Calculations on the gas-phase protolysis Mo(CH2CHCH2)Cp(CO)2 + CH3OH → Mo(CH2CHCH2)(CH3O)(CO)2 + CpH with transition-state theory with Eckart tunneling on ωB97M-V//ωB97X-D3(BJ) (remark: this method missed its lab check on rates; part of the path wasn't followed, so the barrier may be higher) yield a base-10 logarithm of the limiting high-pressure rate constant k<sub>∞</sub> in cm³ molecule⁻¹ s⁻¹ at 100 °C of -36.1, a base-10 logarithm of the limiting high-pressure rate constant k<sub>∞</sub> in cm³ molecule⁻¹ s⁻¹ at 200 °C of -31.5, a base-10 logarithm of the limiting high-pressure rate constant k<sub>∞</sub> in cm³ molecule⁻¹ s⁻¹ at 300 °C of -28.5 and a base-10 logarithm of the limiting high-pressure rate constant k<sub>∞</sub> in cm³ molecule⁻¹ s⁻¹ at 400 °C of -26.4.
Calculations on the gas-phase oxidative addition Ni(CO)3 + HI → NiHI(CO)3 with transition-state theory with Eckart tunneling on r2SCAN-D4//ωB97X-D3(BJ) (remark: the same calculation in ωB97M-V missed its lab check on rates; one step's saddle wasn't found in DFT; may be far slower at low pressure) yield a base-10 logarithm of the limiting high-pressure rate constant k<sub>∞</sub> in cm³ molecule⁻¹ s⁻¹ at 100 °C of -15.0, a base-10 logarithm of the limiting high-pressure rate constant k<sub>∞</sub> in cm³ molecule⁻¹ s⁻¹ at 200 °C of -14.6, a base-10 logarithm of the limiting high-pressure rate constant k<sub>∞</sub> in cm³ molecule⁻¹ s⁻¹ at 300 °C of -14.4 and a base-10 logarithm of the limiting high-pressure rate constant k<sub>∞</sub> in cm³ molecule⁻¹ s⁻¹ at 400 °C of -14.2.
Calculations on the gas-phase formation of SiBr<sub>3</sub>CH<sub>3</sub> and Al(CH<sub>3</sub>)<sub>2</sub>Br from SiBr<sub>4</sub> and Al(CH<sub>3</sub>)<sub>3</sub> via ligand exchange with transition-state theory with Eckart tunneling on r2SCAN-D4//ωB97X-D3(BJ) (remark: not checked against measurements) yield a base-10 logarithm of the limiting high-pressure rate constant k<sub>∞</sub> in cm³ molecule⁻¹ s⁻¹ at 100 °C of -26.1, a base-10 logarithm of the limiting high-pressure rate constant k<sub>∞</sub> in cm³ molecule⁻¹ s⁻¹ at 200 °C of -23.8, a base-10 logarithm of the limiting high-pressure rate constant k<sub>∞</sub> in cm³ molecule⁻¹ s⁻¹ at 300 °C of -22.2 and a base-10 logarithm of the limiting high-pressure rate constant k<sub>∞</sub> in cm³ molecule⁻¹ s⁻¹ at 400 °C of -21.0.
Calculations on the gas-phase ligand exchange NbI5 + Si2H6 → NbHI4 + SiH3SiH2I with transition-state theory with Eckart tunneling on r2SCAN-D4//ωB97X-D3(BJ) (remark: not checked against measurements) yield a base-10 logarithm of the limiting high-pressure rate constant k<sub>∞</sub> in cm³ molecule⁻¹ s⁻¹ at 100 °C of -23.8, a base-10 logarithm of the limiting high-pressure rate constant k<sub>∞</sub> in cm³ molecule⁻¹ s⁻¹ at 200 °C of -22.0, a base-10 logarithm of the limiting high-pressure rate constant k<sub>∞</sub> in cm³ molecule⁻¹ s⁻¹ at 300 °C of -20.7 and a base-10 logarithm of the limiting high-pressure rate constant k<sub>∞</sub> in cm³ molecule⁻¹ s⁻¹ at 400 °C of -19.8.
Calculations on the gas-phase reaction HfCl4 + Si(NH2)4 → Hf(NHSi(NH2)3)Cl3 + HCl (second reactant: a molecular model of an amino group; surface modeled: silicon nitride) with transition-state theory with Eckart tunneling on r2SCAN-D4//ωB97X-D3(BJ) (remark: not checked against measurements; the pair has a much lower bound form, so the molecule may stay on the site instead; another of the model's groups binds in the highest saddle, which may lie too low; overstated, as the saddle lies below the reactants; the pair may be trapped as a complex) yield a base-10 logarithm of the limiting high-pressure rate constant k<sub>∞</sub> in cm³ molecule⁻¹ s⁻¹ at 100 °C of -13.2, a base-10 logarithm of the limiting high-pressure rate constant k<sub>∞</sub> in cm³ molecule⁻¹ s⁻¹ at 200 °C of -13.6, a base-10 logarithm of the limiting high-pressure rate constant k<sub>∞</sub> in cm³ molecule⁻¹ s⁻¹ at 300 °C of -13.9 and a base-10 logarithm of the limiting high-pressure rate constant k<sub>∞</sub> in cm³ molecule⁻¹ s⁻¹ at 400 °C of -14.1.
With transition-state theory with Eckart tunneling on PW6B95-D3(BJ)//ωB97X-D3(BJ), we obtain for the gas-phase abstraction Co(tmeda)Cl2 + CH3 → Co(tmeda)Cl + CH3Cl (tmeda: tetramethylethylenediamine) (remark: not checked against measurements) a base-10 logarithm of the limiting high-pressure rate constant k<sub>∞</sub> in cm³ molecule⁻¹ s⁻¹ at 100 °C of -26.0, a base-10 logarithm of the limiting high-pressure rate constant k<sub>∞</sub> in cm³ molecule⁻¹ s⁻¹ at 200 °C of -23.5, a base-10 logarithm of the limiting high-pressure rate constant k<sub>∞</sub> in cm³ molecule⁻¹ s⁻¹ at 300 °C of -21.9 and a base-10 logarithm of the limiting high-pressure rate constant k<sub>∞</sub> in cm³ molecule⁻¹ s⁻¹ at 400 °C of -20.7.
Calculations on the gas-phase formation of MoO<sub>2</sub>BrCl and HBr from MoO<sub>2</sub>Br<sub>2</sub> and HCl by protonolysis with transition-state theory with Eckart tunneling on CCSD(T)//ωB97X-D3(BJ) (remark: the same calculation in ωB97M-V missed its lab check on rates; its basis overbinds saddles with such heavy atoms, so the barrier is probably too low) yield a base-10 logarithm of the limiting high-pressure rate constant k<sub>∞</sub> in cm³ molecule⁻¹ s⁻¹ at 100 °C of -21.4, a base-10 logarithm of the limiting high-pressure rate constant k<sub>∞</sub> in cm³ molecule⁻¹ s⁻¹ at 200 °C of -19.7, a base-10 logarithm of the limiting high-pressure rate constant k<sub>∞</sub> in cm³ molecule⁻¹ s⁻¹ at 300 °C of -18.5 and a base-10 logarithm of the limiting high-pressure rate constant k<sub>∞</sub> in cm³ molecule⁻¹ s⁻¹ at 400 °C of -17.7.
With transition-state theory with Eckart tunneling on PW6B95-D3(BJ)//ωB97X-D3(BJ), we obtain for the gas-phase reaction MoO2Br2 + cyclo[CH2SiH2CH2SiH2] → MoO2(CH2SiH2CH2SiH2Br)Br (second reactant: a molecular model of a carbosilane ring of two Si; surface modeled: a low-k organosilicate) (remark: not checked against measurements) a base-10 logarithm of the limiting high-pressure rate constant k<sub>∞</sub> in cm³ molecule⁻¹ s⁻¹ at 100 °C of -31.4, a base-10 logarithm of the limiting high-pressure rate constant k<sub>∞</sub> in cm³ molecule⁻¹ s⁻¹ at 200 °C of -28.0, a base-10 logarithm of the limiting high-pressure rate constant k<sub>∞</sub> in cm³ molecule⁻¹ s⁻¹ at 300 °C of -25.8 and a base-10 logarithm of the limiting high-pressure rate constant k<sub>∞</sub> in cm³ molecule⁻¹ s⁻¹ at 400 °C of -24.2.
Calculations on the gas-phase reaction MoO2Br2 + SiF(OH)(OSiH3)2 → MoO(OSiF(OSiH3)2)(OH)Br2 (second reactant: a molecular model of a silanol beside a fluoride; surface modeled: silica) with transition-state theory with Eckart tunneling on ωB97M-V//ωB97X-D3(BJ) (remark: not checked against measurements) yield a base-10 logarithm of the limiting high-pressure rate constant k<sub>∞</sub> in cm³ molecule⁻¹ s⁻¹ at 100 °C of -26.6, a base-10 logarithm of the limiting high-pressure rate constant k<sub>∞</sub> in cm³ molecule⁻¹ s⁻¹ at 200 °C of -24.8, a base-10 logarithm of the limiting high-pressure rate constant k<sub>∞</sub> in cm³ molecule⁻¹ s⁻¹ at 300 °C of -23.5 and a base-10 logarithm of the limiting high-pressure rate constant k<sub>∞</sub> in cm³ molecule⁻¹ s⁻¹ at 400 °C of -22.6.
Calculations on the gas-phase formation of ZrHF<sub>3</sub> and SiH<sub>3</sub>SiH<sub>2</sub>F from ZrF<sub>4</sub> and Si<sub>2</sub>H<sub>6</sub> via ligand exchange with transition-state theory with Eckart tunneling on PW6B95-D3(BJ)//ωB97X-D3(BJ) (remark: not checked against measurements) yield a base-10 logarithm of the limiting high-pressure rate constant k<sub>∞</sub> in cm³ molecule⁻¹ s⁻¹ at 100 °C of -26.5, a base-10 logarithm of the limiting high-pressure rate constant k<sub>∞</sub> in cm³ molecule⁻¹ s⁻¹ at 200 °C of -23.8, a base-10 logarithm of the limiting high-pressure rate constant k<sub>∞</sub> in cm³ molecule⁻¹ s⁻¹ at 300 °C of -22.1 and a base-10 logarithm of the limiting high-pressure rate constant k<sub>∞</sub> in cm³ molecule⁻¹ s⁻¹ at 400 °C of -20.9.
Calculations on the gas-phase reaction H2O + Si(OH)3(Si(OH)3) → SiH(OH)3 + Si(OH)4 (second reactant: a molecular model of an oxygen vacancy, which is an Si-Si bond; surface modeled: silica) with transition-state theory with Eckart tunneling on PW6B95-D3(BJ)//ωB97X-D3(BJ) (remark: not checked against measurements) yield a base-10 logarithm of the limiting high-pressure rate constant k<sub>∞</sub> in cm³ molecule⁻¹ s⁻¹ at 100 °C of -31.6, a base-10 logarithm of the limiting high-pressure rate constant k<sub>∞</sub> in cm³ molecule⁻¹ s⁻¹ at 200 °C of -27.9, a base-10 logarithm of the limiting high-pressure rate constant k<sub>∞</sub> in cm³ molecule⁻¹ s⁻¹ at 300 °C of -25.5 and a base-10 logarithm of the limiting high-pressure rate constant k<sub>∞</sub> in cm³ molecule⁻¹ s⁻¹ at 400 °C of -23.8.
Calculations on the gas-phase formation of SiH<sub>2</sub>IN(CH<sub>3</sub>)<sub>2</sub> and H<sub>2</sub> from SiH<sub>3</sub>N(CH<sub>3</sub>)<sub>2</sub> and HI by protonolysis with transition-state theory with Eckart tunneling on PW6B95-D3(BJ)//ωB97X-D3(BJ) (remark: the same calculation in ωB97M-V missed its lab check on rates) yield a base-10 logarithm of the limiting high-pressure rate constant k<sub>∞</sub> in cm³ molecule⁻¹ s⁻¹ at 100 °C of -27.4, a base-10 logarithm of the limiting high-pressure rate constant k<sub>∞</sub> in cm³ molecule⁻¹ s⁻¹ at 200 °C of -24.4, a base-10 logarithm of the limiting high-pressure rate constant k<sub>∞</sub> in cm³ molecule⁻¹ s⁻¹ at 300 °C of -22.5 and a base-10 logarithm of the limiting high-pressure rate constant k<sub>∞</sub> in cm³ molecule⁻¹ s⁻¹ at 400 °C of -21.1.